{"compound": "fcc-Cu bicrystal with interstitial C at the asymmetric Σ27 (1 -4 1)/(-11 -4 5) interface, 35.4° misorientation", "system": "site no. 35 of 65 in order of increasing energy from a machine-learning potential, 1.23 solutes per nm²", "method": "r2SCAN + Landauer transport", "remark": "this method missed its lab check on pure metals' clean boundaries", "solute-induced increase in specific grain boundary resistance [fΩ m²]": 0.147, "specific resistance [fΩ m²]": 0.314, "electron reflection coefficient R (mean) [%]": 26.2, "Landauer–Büttiker conductance per unit area [×10¹⁵ S/m²]": 0.8343}
{"compound": "interstitial C at the Σ = 51 asymmetric grain boundary (1 -4 0)/(-10 -2 7) (48.9°) in bcc-Mo", "system": "site no. 37 of 123 in order of increasing energy from a machine-learning potential, 0.81 solutes per nm²", "method": "r2SCAN + Landauer transport", "remark": "this method missed its lab check on pure metals' clean boundaries; the solute changed the boundary's structure", "solute-induced increase in specific grain boundary resistance [fΩ m²]": -0.050, "specific resistance [fΩ m²]": 0.969, "1 − T̄ for electrons incident from the (1 -4 0) grain (T̄ = mean transmission probability) [%]": 55.2, "1 − T̄ for electrons incident from the (-10 -2 7) grain (T̄ = mean transmission probability) [%]": 52.9, "Landauer–Büttiker conductance per unit area [×10¹⁵ S/m²]": 0.5576}
{"compound": "interstitial O at the Σ11 (113)[1-10] symmetric tilt grain boundary in L12 Al3Sc", "system": "1.81 at/nm² of solute", "method": "LAK + Landauer transport", "remark": "the same calculation in r2SCAN missed its lab check on pure metals' clean boundaries; may not be converged", "solute-induced increase in specific grain boundary resistance [fΩ m²]": 0, "specific resistance [fΩ m²]": 1.78, "electron reflection coefficient R (mean) [%]": 50.3, "Landauer–Büttiker conductance per unit area [×10¹⁵ S/m²]": 0.2832}
{"compound": "substitutional Cl on Al sites at the Σ3 (112)[1-10] STGB in CsCl-structured RuAl", "system": "4.59 at/nm² of solute", "method": "PBEsol + Landauer transport", "remark": "the same calculation in r2SCAN missed its lab check on pure metals' clean boundaries; may not be converged", "solute-induced increase in specific grain boundary resistance [fΩ m²]": 0.701, "specific resistance [fΩ m²]": 1.32, "electron reflection coefficient R (mean) [%]": 64.4, "Landauer–Büttiker conductance per unit area [×10¹⁵ S/m²]": 0.4868}
{"compound": "N at the Σ3 (111)[1-10] symmetric tilt grain boundary (coherent twin) in fcc Rh", "system": "interstitial, 3.2 solute atoms per nm²", "method": "LAK + Landauer transport", "remark": "the same calculation in r2SCAN missed its lab check on pure metals' clean boundaries; the solute hardly binds there; the solute's site lies off the boundary plane; may not be converged", "solute-induced increase in specific grain boundary resistance [fΩ m²]": 0.124, "specific resistance [fΩ m²]": 0.191, "electron reflection coefficient R (mean) [%]": 29.9, "Landauer–Büttiker conductance per unit area [×10¹⁵ S/m²]": 1.565}
{"compound": "W at the symmetric (10-12)[1-210] tilt GB in Ru (hcp)", "system": "substitutional (Ru replaced), solute loading 2.92 atoms per nm²", "method": "PBEsol + Landauer transport", "remark": "the same calculation in r2SCAN missed its lab check on pure metals' clean boundaries; may not be converged", "solute-induced increase in specific grain boundary resistance [fΩ m²]": -0.004, "specific resistance [fΩ m²]": 0.540, "electron reflection coefficient R (mean) [%]": 48.3, "Landauer–Büttiker conductance per unit area [×10¹⁵ S/m²]": 0.8942}
{"compound": "MnP-type NiSi (110) twin boundary with Ti in place of Ni", "system": "2.94 at/nm² of solute", "method": "PBEsol + Landauer transport", "remark": "the same calculation in r2SCAN missed its lab check on pure metals' clean boundaries; may not be converged", "solute-induced increase in specific grain boundary resistance [fΩ m²]": 0.85, "specific resistance [fΩ m²]": 2.00, "electron reflection coefficient R (mean) [%]": 55.2, "Landauer–Büttiker conductance per unit area [×10¹⁵ S/m²]": 0.2758}
{"compound": "Cl at the asymmetric 60° grain boundary (-9 3 4)/(-5 -1 20) in C11b MoSi2", "system": "lowest-energy configuration found, 3.32 solute atoms/nm²", "method": "r2SCAN + Landauer transport", "remark": "this method missed its lab check on pure metals' clean boundaries; the solute changed the boundary's structure; a lower structure may exist; sensitive to the cell, as the crystal has few channels", "solute-induced increase in specific grain boundary resistance [fΩ m²]": 10.0, "specific resistance [fΩ m²]": 31.1, "1 − T̄ for electrons incident from the (-9 3 4) grain (T̄ = mean transmission probability) [%]": 78.1, "1 − T̄ for electrons incident from the (-5 -1 20) grain (T̄ = mean transmission probability) [%]": 81.4, "Landauer–Büttiker conductance per unit area [×10¹⁵ S/m²]": 0.02569}
{"compound": "Mo substituting for Co at the Σ11 (113)[1-10] symmetric tilt grain boundary in fluorite CoSi2", "system": "1.07 solute atoms per nm²", "method": "PBEsol + Landauer transport", "remark": "the same calculation in r2SCAN missed its lab check on pure metals' clean boundaries; may not be converged", "solute-induced increase in specific grain boundary resistance [fΩ m²]": -0.12, "specific resistance [fΩ m²]": 1.75, "electron reflection coefficient R (mean) [%]": 58.7, "Landauer–Büttiker conductance per unit area [×10¹⁵ S/m²]": 0.3347}
{"compound": "W at the Σ5 (210)[001] symmetric tilt grain boundary in fcc Ir", "system": "substituting for Ir, 6.05 solute atoms per nm²", "method": "PBEsol+SOC + Landauer transport", "remark": "the same calculation in r2SCAN missed its lab check on pure metals' clean boundaries; may not be converged", "solute-induced increase in specific grain boundary resistance [fΩ m²]": 0.574, "specific resistance [fΩ m²]": 1.07, "electron reflection coefficient R (mean) [%]": 67.7, "Landauer–Büttiker conductance per unit area [×10¹⁵ S/m²]": 0.6323}
{"compound": "S substituting for Si at the (011) twin boundary in C54 TiSi2", "system": "0.88 solute atoms per nm², with a the shortest axis and c the longest", "method": "r2SCAN + Landauer transport", "remark": "this method missed its lab check on pure metals' clean boundaries; the solute hardly binds there; the solute's site lies off the boundary plane; may not be converged", "solute-induced increase in specific grain boundary resistance [fΩ m²]": 0.079, "specific resistance [fΩ m²]": 0.905, "electron reflection coefficient R (mean) [%]": 35.7, "Landauer–Büttiker conductance per unit area [×10¹⁵ S/m²]": 0.3938}
{"compound": "Co at the Σ9 (114)[1-10] symmetric tilt grain boundary in bcc W", "system": "substitutional (W replaced), solute loading 4.69 atoms per nm²", "method": "LDA + Landauer transport", "remark": "the same calculation in r2SCAN missed its lab check on pure metals' clean boundaries; what a magnetic solute adds depends strongly on the functional; the functionals differ on the solute's moment; may not be converged; its magnetic state is unsure", "solute-induced increase in specific grain boundary resistance [fΩ m²]": 0.36, "specific resistance [fΩ m²]": 1.55, "electron reflection coefficient R (mean) [%]": 60.5, "Landauer–Büttiker conductance per unit area [×10¹⁵ S/m²]": 0.3909}
{"compound": "Cu substituting for Al at the (211) twin boundary in θ-CuAl2", "system": "1.36 solute atoms per nm²", "method": "PBEsol + Landauer transport", "remark": "the same calculation in r2SCAN missed its lab check on pure metals' clean boundaries; may include another fault beside the boundary; may not be converged", "solute-induced increase in specific grain boundary resistance [fΩ m²]": 0.084, "specific resistance [fΩ m²]": 0.951, "electron reflection coefficient R (mean) [%]": 48.4, "Landauer–Büttiker conductance per unit area [×10¹⁵ S/m²]": 0.5089}